{"compound": "cubic boron arsenide", "system": "Ge_B defect", "method": "r²SCAN", "Ge–As nearest-neighbour bond length for charge +1 [angstrom]": 2.30, "Ge displacement from the ideal lattice site, charge state +1 [angstrom]": 0.03}
{"compound": "arsenic triselenide", "space_group": "C2/m, monoclinic", "system": "Ge_Se defect, Wyckoff position 4i, 3-fold coordinated by As, average bond length 2.64 Å", "method": "r2SCAN+rVV10", "Ge–As nearest-neighbour bond length for charge 0 [angstrom]": 2.51, "Ge displacement from the ideal lattice site, charge state 0 [angstrom]": 0.70, "Ge–As nearest-neighbour bond length for charge -2 [angstrom]": 2.53, "Ge displacement from the ideal lattice site, charge state -2 [angstrom]": 0.19}